Simulation summary

Task: estimate the PBE+D2 result for a two-dimensional crystal of Sb2Se2Te (space group #160) (3 layers) (remark: doubtful: it includes the strain energy of another functional's geometry).
Answer: energy of cleavage 0.40 J m⁻²

Q: What does LDA give for a sheet of ZrSnS4 (space group P2/m) (2 layers)?
A: The energy of cleavage is 0.28 J m⁻².

Task: estimate the PBE+D3(BJ) result for a two-dimensional crystal of MoReS4 (space group #8) (2 layers).
Answer: energy of cleavage 0.59 J m⁻²

Task: estimate the non-SCC DFTB+LJ (tight binding) result for a two-dimensional crystal of C (space group #69) (2 layers) (remark: doubtful: it includes the strain energy of another functional's geometry).
Answer: energy of cleavage 0.59 J m⁻²

Task: estimate the PBE+D3(BJ) result for a two-dimensional crystal of ordered W0.5Mo0.5STe (space group #8) (2 layers).
Answer: energy of cleavage 0.79 J m⁻²

Q: What does r²SCAN+D3(BJ) give for a two-dimensional crystal of S6Sn2Zr (space group #12) (2 layers)?
A: The energy of cleavage is 0.31 J m⁻².

Task: estimate the r²SCAN+D3(BJ) result for a sheet of AsSbCl3I3 (space group P3) (2 layers).
Answer: energy of cleavage 0.15 J m⁻²

Q: What does PET-OMat-S+D3(BJ) (machine-learned potential) give for a two-dimensional crystal of ordered Hf0.5Ti0.5S2 (space group #15) (1 layer)?
A: The energy of cleavage is 0.44 J m⁻².

Q: What does PBE+D3(BJ) give for a two-dimensional crystal of Bi2Te3 (space group #166) (2 layers)?
A: The energy of cleavage is 0.47 J m⁻².

Q: What does LDA give for a two-dimensional crystal of CdS3Si (space group #156) (1 layer) (remark: doubtful: it includes the strain energy of another functional's geometry)?
A: The energy of cleavage is 0.25 J m⁻².

Q: What does PBE+D3(BJ) give for a sheet of GaS (space group R3m) (1 layer)?
A: The energy of cleavage is 0.30 J m⁻².

Q: What does rVV10 give for a two-dimensional crystal of beta-InSe (2 layers)?
A: The energy of cleavage is 0.32 J m⁻².

Task: estimate the PET-OMAD-S+D3(BJ) (machine-learned potential) result for a two-dimensional crystal of 3R-MoSSe (space group #160) (1 layer).
Answer: energy of cleavage 0.90 J m⁻²

Task: estimate the PET-MAD-S 1.6+D3(BJ) (machine-learned potential) result for a two-dimensional crystal of S2W (space group #194) (3 layers).
Answer: energy of cleavage 0.51 J m⁻²

Q: What does r²SCAN+D3(BJ) give for a two-dimensional crystal of Hf2S4Te2Zr (space group #12) (2 layers)?
A: The energy of cleavage is 0.30 J m⁻².

Task: estimate the rVV10 result for a sheet of WMoTe4 (space group Cm) (1 layer).
Answer: energy of cleavage 0.45 J m⁻²